First-principles data

An ordered monolayer of the phosphonic acid C4H11O3P (R-PO(OH)2 → RPO3H* + ½ H2, R = butyl) on bare Co(0001) (4.76 molecules per nm², 1 per cell) was studied in rev-vdW-DF2, where its count of tail torsion angles in the gauche state equals 0 per cell, its mean count of surface attachment bonds equals 3 per molecule and its avg. bond length, adsorbate O to substrate Co equals 2.13 Å.

Within rev-vdW-DF2, Cu(cyclo[CH2CH2CHCHCH2CHCHCH]) adsorbed on Cu(111) is found to have a minimum Cu-Cu bond length between adsorbate and surface of 2.43 Å, a d_max(Cu-C) within the adsorbate of 2.35 Å and a longest intra-adsorbate C-C bond length of 1.54 Å.

Within PBEsol on r2SCAN+rVV10 geometries, the Nb-on-Li substitutional defect at the 180° ferroelectric domain wall parallel to (112̄0) in R3c LiTaO₃ (the Y wall, charge +4, defect at (0.25, 0.25, 0.25) of the non-polar parent's rhombohedral cell, one defect per 81 Å² of wall) (remark: not checked against measurements; the periodic cell distorts the wall's potential step; uncorrected for its images' field, which can attract the wall) is found to have an Eb (wall step through the defect, easier direction) of 0.988 eV, a barrier to the wall stepping through the defect in the less favourable direction of 1.007 eV, a highest overall energy barrier for domain-wall motion past the defect in the easier direction of 1.008 eV and an overall activation energy for the domain wall to cross the defect, harder direction of 1.044 eV.

Within r²SCAN, a Ga atom (bonded to 5 O; 3.77 Å from the defect) at an O vacancy holding two H (charge +2; as one H on metal and a hydroxyl; the missing O was bonded to 3 Zn; nearest metals Zn at 1.8 Å, Zn at 2.2 Å, Zn at 2.5 Å, Zn at 3.2 Å and In at 3.7 Å) in InGaZnO₄ (amorphous, quench rate = 270 K/ps) (remark: such values missed their lab check; a learned potential made the glass) is found to have a ⁷¹Ga quadrupole coupling C_Q (eQV_zz/h) of -27.1 MHz and an asymmetry ηQ of the quadrupole coupling tensor of 0.84.

Within HSE06 (partly with r2SCAN force constants) + T-matrix and Boltzmann transport, P on B's site in cubic BAs (F-43m) (charge +2, no free-carrier scattering, 1e20 defects/cm³) (remark: the same calculation in r2SCAN missed its lab check on dopants that give free carriers; from a small supercell, whose images affect the defect strongly) is found to have a mean inverse phonon lifetime at 1.5 THz from defect-induced force-constant changes alone of 0.042 ns⁻¹, a mean inverse phonon lifetime at 2 THz from defect-induced force-constant changes alone of 0.16 ns⁻¹, a mean inverse phonon lifetime at 3 THz from defect-induced force-constant changes alone of 1.3 ns⁻¹, a mean inverse phonon lifetime at 4 THz from defect-induced force-constant changes alone of 12 ns⁻¹, a mean inverse phonon lifetime at 6 THz from defect-induced force-constant changes alone of 37 ns⁻¹ and a mean inverse phonon lifetime at 8 THz from defect-induced force-constant changes alone of 13 ns⁻¹.

the gas-phase ion-pair formation e⁻ + AcOtBu → CH3C(O)OC(CH3)2⁺ + CH3⁻ + e⁻ (parent molecule: tert-butyl acetate) was studied in ωB97M-V//ωB97X-D3(BJ) (remark: not checked against measurements), where its minimum energy thermochemically required for the reaction at 0 K equals 9.89 eV.

Within CCSD(T)//ωB97X-D3(BJ), vapor-phase SiH₂ insertion into a bond of NbI₅ producing Nb(SiH₂I)I₄ (remark: the same calculation in ωB97M-V missed its lab check on transition metals' reaction enthalpies; the bond is only partly broken in the product) is found to have a ΔHr(T = 298 K) of -242.6 kJ mol⁻¹.

molybdenum (Im3̄m, #229) (in shear on (110) along [1-10], other stresses relaxed) was studied in r²SCAN, where its ρv² of the slowest elastic wave under 14% shear strain equals 29.8 GPa.

Within r²SCAN, an O atom (bonded to 4 In; 3.70 Å from the defect) at an O vacancy (charge +2; the missing O was bonded to 3 In and 1 Ga; nearest metals Ga at 2.1 Å, In at 2.4 Å, In at 2.6 Å, Ga at 3.2 Å and In at 3.3 Å) in a-InGaO (In:Ga = 2:1) (remark: not checked against measurements; a learned potential made the glass; without the cell's charged background, about 0.2 eV higher per unit of positive charge; with the core hole its sign may differ) is found to have an O 1s BE shift (initial state only) vs. mean O BE of the defect-free film of -0.04 eV and an initial-state O 1s core-level shift (CLS) from the same atom's binding energy in the pristine structure of -0.09 eV.

Within transition-state theory on optB88-vdW//r2SCAN+rVV10, bis(ethylcyclopentadienyl)ruthenium adsorbed on a full inhibitor layer of butanethiol (bound by BuSH → C4H9S* + ½ H2; 5.6 per nm²), less one molecule per cell, on bare TiN(100) (1.78 nm² cell, gas at 10 Pa) (remark: not checked against measurements; the reference layer relaxed to a lower form; with estimated vibrations) is found to have a log10 of the fractional coverage of physisorbed or chemisorbed intact molecules in equilibrium with the gas at 250 °C, not counting reactions of -7.1.

Within PBEsol on r2SCAN+rVV10 geometries, a shorted capacitor of wurtzite GaN (0001) between Mo-ended MoN(0001) electrodes (8 cation planes thick, NiAs-type MoN strained to fit the film, single domain) (remark: the same calculation in r2SCAN+rVV10 missed its lab check; an interface reacted; carriers spilled into the film in r2SCAN+rVV10, so barriers and fields reflect a pinned band edge, not the interface; includes any change in the interface's bonding) is found to have a Φn(P away from electrode) − Φn(P toward electrode) of -0.52 eV.

The reaction Al-O + NH3 → Al-NH2 + H-O of one molecule with one Al-O bond in amorphous Zr2Al2O7 (at one 1.85 Å bond picked as typical, with the attacked Al bonded to 6 O, and the leaving O to 2 Al and 1 Zr at angles of 111° and 114° to the bond) was studied in r2SCAN on r2SCAN+rVV10 geometries (remark: the same calculation in r2SCAN+rVV10 missed its lab check on reaction energies; a learned potential made the glass; other bonds change too; the search is unsure in glasses with a metal; the attacked bond doesn't fully break), where its reaction energy ΔE referenced to the isolated molecule and the bare glass, negative if favorable equals 1.77 eV.

Within rev-vdW-DF2, the reaction WOCl4(g) + 5/2 Si2H6(g) → WSi2(s) + 2 SiCl2(g) + SiO(g) + 15/2 H2(g) (remark: this method missed its lab check, putting depositions too far uphill) is found to have an electronic contribution to the reaction energy of 0.61 eV, a Gibbs reaction energy at 200 °C, all gases at 1 bar each of -3.69 eV, a Gibbs reaction energy at 300 °C, all gases at 1 bar each of -4.49 eV and a Gibbs reaction energy at 400 °C, all gases at 1 bar each of -5.30 eV.

Within r²SCAN, an In atom (neighbours O at 2.16, 2.19, 2.21, 2.21, 2.25 and 2.31 Å; nearest metal Zn at 3.04 Å; 4.95 Å from the defect) at an O vacancy holding one H (charge 0; as H on metal; the missing O was bonded to 1 In and 3 Zn; nearest metals Zn at 1.7 Å, In at 1.9 Å, Zn at 2.1 Å, Zn at 2.6 Å and Zn at 3.5 Å) in In-Ga-Zn oxide (amorphous, 1:1:2 metal atomic ratio) (remark: a learned potential made the glass; it may ionize in a larger cell; this form is never the stable one in HSE06) is found to have a site-projected s spin magnetisation (PAW sphere) of 0.006 electrons, a l = 1 projected spin population in the atom's PAW augmentation sphere of 0.002 electrons and a d contribution to the atomic spin moment inside the PAW sphere of 0.001 electrons.

Within PBEsol ΔSCF on r2SCAN geometries, a defect pair of O in an interstitial position and H in an interstitial position (Oᵢ–Hᵢ) in germanium-I (at the measured lattice, charge +1, atom: Ge with 1 O at 1.91 Å and 3 Ge at 2.42 to 2.44 Å, 1.9 Å from the defect) (remark: such values missed their lab check; one k-point can split like atoms by about 0.3 eV; it made Ge-O's shifts about four times too small) is found to have a Ge 2p BE shift vs. pristine crystal of 0.72 eV.

the gas-phase dissociation SeHPh⁺ → SeH + Ph⁺ was studied in ωB97M-V//ωB97X-D3(BJ) (remark: not checked against measurements), where its energy change on dissociation at 0 K equals 3.11 eV.

Within RPBE on rescaled r2SCAN geometries, a freestanding nanowire (growth direction [110], diameter 1 nm) of aluminium (Fm3̄m, #225) (14 atoms per repeat) (remark: not checked against measurements) is found to have an energy per atom relative to the bulk crystal at 0 K of 0.368 eV per atom and a surface excess energy based on nominal area at 0 K of 0.90 J/m^2.

Within HSE06 ΔSCF on r2SCAN+rVV10 geometries, an In atom (bonded to 5 C) of gaseous (cyclopentadienyl)indium (InCp) (isolated molecule) (remark: its lab check passed, but lacked some of these elements) is found to have a BE(In 3d5/2) − BE(In 3d5/2, In bonded to 3 C in gaseous InMe3) of 0.15 eV.

The reaction Al(iBu)3 → C12H26Al* + H* (by C-H scission; Al(iBu)3 = triisobutylaluminium) on clean Ru(0001) (1.57 nm² cell) was studied in r2SCAN+rVV10, where its Bader net atomic charge of the reacting Ru at the saddle point equals 0.07 e, its Bader net atomic charge of the reacting C at the saddle point equals -0.08 e and its Bader net atomic charge of the reacting H at the saddle point equals -0.05 e.

gaseous In(SH)⁺ (doublet, cation of: (sulfanyl)indium) was studied in ωB97X-D3(BJ), where its harmonic normal-mode frequency no. 1 of 3 counted from the lowest equals 254 cm^-1, its harmonic normal-mode frequency no. 2 of 3 counted from the lowest equals 609 cm^-1 and its harmonic normal-mode frequency no. 3 of 3 counted from the lowest equals 2704 cm^-1.

the peroxide state of self-trapped holes (charge +2) in amorphous In-Zn oxide with cation ratio In:Zn = 1:2 (on atoms within a few Å of an O site at the top of the valence band, originally bonded to Zn at 1.93 Å, Zn at 1.97 Å, Zn at 2.00 Å, Zn at 2.03 Å) was studied in HISS (remark: a learned potential made the glass; not checked against measurements, and a related check on crystals missed; one site in one model), where its (0/+2) defect level below the bottom of the conduction band equals 2.20 eV and its (0/+2) defect level above the top of the valence band equals 0.92 eV.

Within r2SCAN+rVV10, an S atom (bonded to 2 O) of intact adsorbed SO2 on bare (100)-oriented silicon surface with asymmetric dimers in a primitive (2×2) pattern (coverage 0.85 per nm²) is found to have a shortest S–O bond length of 1.65 Å, a longest S-O bond distance of 1.66 Å and a height along the surface normal, measured from the adsorbate-free slab's topmost heavy atom of 1.9 Å.

Within B3LYP-D4/C-PCM, the sixth transition state in the aqueous cleavage of the Si-N bond of Si(NH2)2(OH)-NHSiH3 (a cluster model of silicon nitride) by acetic acid (3 further explicit waters, etchant at 1 mol/L, associative path; at this point: H transfer) is found to have a r(Si–N_leaving) of 1.974 Å and a magnitude of the imaginary frequency ν‡ of 916 cm^-1.

An O atom (bonded to 3 In; 2.86 Å from the defect) at an O vacancy (charge +2; the missing O was bonded to 3 In and 1 Ga; nearest metals In at 2.1 Å, In at 2.5 Å, In at 2.5 Å, Ga at 2.8 Å and Ga at 3.7 Å) in amorphous In-Ga-Zn oxide (In:Ga:Zn = 3:2:1) was studied in HSE06 on r2SCAN geometries (remark: such values missed their lab check; a learned potential made the glass), where its C_Q(¹⁷O) equals 6.24 MHz.

An O atom (bonded to 1 In and 2 Ga; 3.42 Å from the defect) (the higher in coupling of 2 such) at interstitial H (charge +1; as a hydroxyl; nearest metals In at 2.6 Å, In at 2.7 Å, In at 2.7 Å, In at 3.0 Å and Ga at 3.0 Å) in amorphous In-Ga oxide (In:Ga = 1:1) was studied in LAK on r2SCAN geometries (remark: such values missed their lab check; a learned potential made the glass; includes a lasting rearrangement of the glass), where its C_Q(¹⁷O) equals 6.13 MHz.

Within transition-state theory on optB88-vdW//r2SCAN+rVV10, the reaction O-H* + APTES → O-Si(OEt)2(C3H8N)* + EtOH (APTES = (3-aminopropyl)triethoxysilane) on amorphous Al₂O₃ film surface with an areal OH density of 7.2/nm² (1.11 nm² cell, gas at 10 Pa) (remark: r2SCAN+rVV10 missed its lab check on sticking probabilities; crowded by its periodic images; one patch of a glass that a learned potential made; the slab has a lower form) is found to have a log10(r_net / s⁻¹) per site at 150 °C, competing reactions neglected of -2.2, a log10(r_net / s⁻¹) per site at 250 °C, competing reactions neglected of 0.5, a log10(r_net / s⁻¹) per site at 350 °C, competing reactions neglected of 2.3 and a log10(r_net / s⁻¹) per site at 450 °C, competing reactions neglected of 2.8.

Within transition-state theory on rev-vdW-DF2//r2SCAN+rVV10, the etch step (*O)3Si(CH3) + HF(g) → (*O)2SiF(CH3) + *OH (HF breaking the Si-O back bond) on α-cristobalite SiO2(101) with 4.9 single silanols per nm² (1.63 nm² cell) (remark: r2SCAN+rVV10 missed its lab check on barriers) is found to have a log base 10 of the number of barrier crossings per second per open site from the gas at 25 °C and 1 Torr of -13.4, a log base 10 of the number of barrier crossings per second per open site from the gas at 250 °C and 1 Torr of -6.7, a log base 10 of the number of barrier crossings per second per open site from the gas at 600 °C and 1 Torr of -3.0, a log10(k/s⁻¹) for barrier crossing from the adsorbed state at 25 °C of -12.3, a log10(k/s⁻¹) for barrier crossing from the adsorbed state at 250 °C of -1.8 and a log10(k/s⁻¹) for barrier crossing from the adsorbed state at 600 °C of 3.8.

Within ωB97M-V without VV10//ωB97X-D3(BJ), gaseous CdO (name: cadmium monoxide) (remark: spin-contaminated) is found to have a total dipole moment of 3.22 D.

the gas-phase reaction In(nPr)3 → InH(nPr)2 + propene was studied in transition-state theory on PBE0-D3(BJ) (remark: not checked against measurements), where its lg(k∞/s⁻¹) at T = 200 °C equals -1.8, its lg(k∞/s⁻¹) at T = 300 °C equals 1.0 and its lg(k∞/s⁻¹) at T = 400 °C equals 2.9.

Within r2SCAN+rVV10, the reaction Si-N + H2 → Si-H + H-N of one molecule with one Si-N bond in silicon-rich hydrogenated amorphous silicon nitride (SiN:H) with 13% H (modelled as Si52N56H16) (at one 1.79 Å bond picked for a low product, with the attacked Si bonded to 3 N and 1 Si, and the leaving N to 3 Si at angles of 111° and 128° to the bond, at the transition state) (remark: the glass is a bond-switching model) is found to have a wavenumber of the imaginary mode with the remaining glass immobilised of 1216 cm^-1, a Si–N distance (attacked atom to leaving atom) of 1.98 Å, a Si–H attack distance (target atom to the attacking atom of the molecule) of 1.85 Å, a H–H separation between the attacking and transferring atoms of the molecule of 1.11 Å and an interatomic distance between the departing N and the migrating H of 1.21 Å.

the bimolecular gas-phase addition step H₂O + MoOCl₄ → Mo(OH)₂Cl₄ was studied in transition-state theory with Eckart tunneling on ωB97M-V//ωB97X-D3(BJ) (remark: not checked against measurements; may be far slower at low pressure), where its log₁₀ of the second-order rate constant (cm³ molecule⁻¹ s⁻¹) in the infinite-pressure limit at 100 °C equals -30.6, its log₁₀ of the second-order rate constant (cm³ molecule⁻¹ s⁻¹) in the infinite-pressure limit at 200 °C equals -27.1, its log₁₀ of the second-order rate constant (cm³ molecule⁻¹ s⁻¹) in the infinite-pressure limit at 300 °C equals -24.7 and its log₁₀ of the second-order rate constant (cm³ molecule⁻¹ s⁻¹) in the infinite-pressure limit at 400 °C equals -22.9.

Within r²SCAN, a Zn atom (bonded to 4 O; 3.90 Å from the defect) at an O vacancy (charge +2; the missing O was bonded to 1 Ga and 3 Zn; nearest metals Ga at 2.1 Å, Zn at 2.4 Å, Zn at 2.4 Å, Zn at 2.6 Å and Zn at 2.9 Å) in In-Ga-Zn oxide (amorphous, 1:3:6 metal atomic ratio) (remark: such values missed their lab check; a learned potential made the glass; includes a lasting rearrangement of the glass) is found to have a nuclear quadrupole coupling constant C_Q of ⁶⁷Zn of -32.5 MHz and an asymmetry ηQ of the quadrupole coupling tensor of 0.78.